1. tetragonal zirconium silicate (ZrSiO4) in I-4m2, tetragonal: DFT-PBEsol (remark: doubtful) CBM effective mass 1.10 m_0
2. monoclinic Cd10SSe9 in Cm, monoclinic, [010], [100] shear strain component = +3%: DFT-PBEsol CBM effective mass 0.05 m_0
3. AlCl3 in C2/m, at 2 GPa: DFT (LDA) CBM effective mass 1.11 m_0
4. orthorhombic PbMgSSe in Pmm2, orthorhombic: TASK CBM effective mass 0.48 m_0
5. orthorhombic Ga5NP3As in Imm2, orthorhombic: DFT-PBEsol CBM effective mass 0.07 m_0
6. tetragonal LiAgIn2Se4 in I-4, tetragonal: r²SCAN+D3(BJ) CBM effective mass 0.16 m_0
7. monoclinic YGa3Al4N8 in Pm, monoclinic: DFT-PBE CBM effective mass 0.25 m_0
8. monoclinic In2SeS in P21/m, monoclinic: PBE+D3(BJ) CBM effective mass 0.25 m_0
9. willemite-II silicon nitride, uniaxially strained by -0.75% along [111]: GFN1-xTB (tight binding) CBM effective mass 0.77 m_0; vs experiment: Si3N4 (amorphous): electron mass = 0.5 m_e (film, approximate value)
10. rhombohedral AgAlPt3O8 in R3m, rhombohedral, (0001) in-plane biaxial strain of +2%, no out-of-plane cell relaxation: DFT-PBEsol (remark: doubtful) CBM effective mass 1.20 m_0
11. monoclinic Ga3AlS6 in Cm, monoclinic: DFT-PBE CBM effective mass 0.18 m_0
12. trigonal Al8Te4Se3S in P3m1, trigonal, (0001) plane strained biaxially by -2.4%: r²SCAN+D3(BJ) (remark: doubtful) CBM effective mass 0.62 m_0
13. rhombohedral MgHgSnGeO6 in R3, rhombohedral: DFT-PBEsol CBM effective mass 0.21 m_0
14. monoclinic LaScNb2O8 in C2, monoclinic: DFT-PBE CBM effective mass 1.44 m_0
15. In8TeSSe6 in R3m: PBE+D3 CBM effective mass 0.07 m_0
16. tetragonal RbNaO in P4/nmm, tetragonal: DFT-r2SCAN CBM effective mass 0.42 m_0
17. monoclinic GeSn2N4 in P21/m, monoclinic: optB88-vdW CBM effective mass 0.15 m_0
18. rhombohedral GeSi5N8 in R-3m, rhombohedral: DFT-PBEsol CBM effective mass 0.33 m_0
19. monoclinic CuGaW2O8 in C2/c, monoclinic, (100) in-plane biaxial strain of +2%, no out-of-plane cell relaxation: DFT-PBEsol (remark: doubtful) CBM effective mass 1.98 m_0
20. tetragonal Cs3Ca2Cl7 in I4/mmm, tetragonal, in the unit cell of Rb3Ca2Cl7: DFT (LDA) CBM effective mass 0.70 m_0
21. rhombohedral KLiTa2O6 in R32, rhombohedral: DFT-PBEsol CBM effective mass 0.48 m_0
22. Ca2ZrTiO6 in P4/mmm: DFT-r2SCAN (remark: doubtful) CBM effective mass 0.72 m_0
23. WMoS2Se2, sheet, +1.5% biaxial strain in its plane: DFT-PBEsol CBM effective mass 0.39 m_0
24. SrBi2O4, 2D sheet, biaxial strain ε∥ = +0.75%: DFT-PBE CBM effective mass 0.77 m_0